amorphous In-Zn-O with In:Zn = 1:1, O atom (bonded to 2 In and 2 Zn at 1.97 to 2.16 Å), defect-free, melt-quenched sample 3 by r2SCAN with semicore states (remark: such values missed their lab check; a learned potential made the glass) -> quadrupole coupling C_Q of ¹⁷O -3.26 MHz
Co at the coincidence interface of Ru(0001) with Ti-terminated TiN(111), one solute atom per 1.01 nm², matched at 16:13 surface cells, rotated by 13.9°, TiN strained by 0.3% and 0.3% by r2SCAN meta-GGA (remark: not checked against measurements; an idealized interface, with no sites tried inside the TiN; the conductor would break within itself first) -> free-surface segregation energy from a substitutional site in bulk Ru (negative if bound) (solute on the TiN fracture surface) 0.08 eV